Calculated properties

Calculations on a defect of charge +2 consisting of holes self-trapped as a peroxide in an amorphous oxide of indium, gallium and zinc in the atomic ratio 4:1:1 (within a few angstroms of one oxygen site at the valence band top, originally bonded to zinc at 1.98 Å and indium at 2.05 and 2.13 Å, Fermi level at the conduction band bottom, relative to the film without the defect) with HISS (remark: a learned potential made the glass; not checked against measurements, and a related check on crystals missed; one site in one model) yield a formation energy of the defect in the +2 charge state of 3.29 eV.

Calculations on the Cl dopant at the O site of amorphous Ga-Zn-O with cation ratio Ga:Zn = 1:2 (O site with original O–Zn bond lengths of 1.90, 1.92, 1.95 and 2.04 Å, EF at the CBM, referenced to ½Cl₂ and ½O₂) with hybrid DFT (HSE06) (remark: a learned potential made the glass; not checked against measurements; one site in one model; includes a lasting rearrangement of the glass) yield a formation energy of the defect in the +1 charge state of 1.78 eV.

With HSE06 (relaxed in HSE06), we obtain for N on O's site in amorphous InGaZnO4 (at an O site originally bonded to In at 2.05 Å, In at 2.06 Å, In at 2.12 Å, Fermi level at the conduction band minimum, against ½N2 and ½O2) (remark: a learned potential made the glass; not checked against measurements, and a related check on crystals missed; one site in one model) a formation energy of the defect in the 0 charge state of 4.63 eV and a formation energy of the defect in the -1 charge state of 3.99 eV.

With r²SCAN+rVV10//rev-vdW-DF2, we obtain for SiH₃SiH₂ adsorbate on NiSi₂(111), Si-terminated (remark: the same calculation in rev-vdW-DF2 missed its lab check) an E_f (vs. SiH₄(g), H₂(g)) of -0.79 eV.

Calculations on CH₂CCH_ads on molybdenum (321) with optB88-vdW//rev-vdW-DF2 (remark: the same calculation in rev-vdW-DF2 missed its lab check) yield an E_f (vs. CH₄(g), H₂(g)) of 1.79 eV.

Calculations on an interstitial N₂ molecule in a-GaZnO with Ga:Zn = 5:1 (site next to a void, relaxing at q = 0 to an N₂ molecule with no N–metal bonds, Fermi level at the CBM, referenced to gas-phase N₂) with hybrid DFT (HSE06) (remark: a learned potential made the glass; not checked against measurements; without dispersion; one site in one model) yield a formation energy of the defect in the 0 charge state of 1.27 eV.

With RPBE//rev-vdW-DF2, we obtain for Ti(N(CH3)2)3(NH2)Cp adsorbed on N/Ti-terminated TiN(100) (remark: the same calculation in rev-vdW-DF2 missed its lab check; some starts fell apart, so it may be short-lived) an E_form using solid Ti and CH₄, NH₃ and H₂ gases as references of 13.43 eV.

Calculations on interstitial chlorine in amorphous indium gallium oxide (In:Ga = 3:1) (site mean, EF set to the CBM, μ = ½E(Cl₂)) with DFT (r2SCAN) (remark: a learned potential made the glass; not checked against measurements) yield a formation energy of the defect in the -1 charge state of 0.01 eV.

With HISS, we obtain for Cl on O's site in amorphous Ga-Zn oxide (Ga:Zn = 1:1) (at an O site originally bonded to Ga at 1.83 Å, Ga at 1.84 Å, Zn at 1.98 Å, Fermi level at the conduction band minimum, against ½Cl2 and ½O2) (remark: a learned potential made the glass; not checked against measurements; one site in one model; the ion has left its site, so it's more like an interstitial near a neutral vacancy) a formation energy of the defect in the -1 charge state of 2.70 eV.

With HISS, we obtain for O_i point defect near the interface of a-Al₂O₃ on a-InGaZnO₄ (on the a-InGaZnO₄ side, 1.5 Å from interface 1, bonds: 1 O at charge +2, 1 Al and 1 Ga at charge -2, Fermi level at the valence band maximum of a-InGaZnO₄, chemical potential from O₂ molecules) (remark: one site in one model; includes a wider rearrangement of the stack; not converged with the cell's size; not checked against measurements) a formation energy, charge state +1 of -0.75 eV.

With DFT (r2SCAN), we obtain for the N dopant at the O site of amorphous In-Zn-O with cation ratio In:Zn = 2:1 (site-averaged, EF at the CBM, relative to ½N₂ and ½O₂) (remark: a learned potential made the glass; not checked against measurements, and a related check on crystals missed) a formation energy of the defect in the +1 charge state of 4.77 eV and a formation energy of the defect in the -1 charge state of 4.59 eV.

With optB88-vdW//rev-vdW-DF2, we obtain for CH2NC adsorbed on Si-terminated MnP-type RhSi(011) (axes b < a < c) (remark: the same calculation in rev-vdW-DF2 missed its lab check) a formation energy E_f with respect to gaseous CH₄, NH₃ and H₂ of 3.14 eV.